Computed values

Calculations on an O atom (of a hydroxyl; neighbours Ga at 1.85 Å (which has 4 O), Zn at 1.99 Å (4 O); H at 0.975 Å; 0.98 Å from the defect) at an O vacancy holding two H (charge +2; as one H on metal and a hydroxyl; the missing O was bonded to 1 In, 1 Ga and 2 Zn; nearest metals Ga at 1.8 Å, In at 2.1 Å, Zn at 2.4 Å, Zn at 2.5 Å and In at 3.5 Å) in a-InGaZnO4 model prepared by cooling at 270 K/ps with DFT (r2SCAN) (remark: such values missed their lab check; a learned potential made the glass) yield a quadrupole coupling C_Q of ¹⁷O of -6.17 MHz and a field-gradient asymmetry η of 0.49.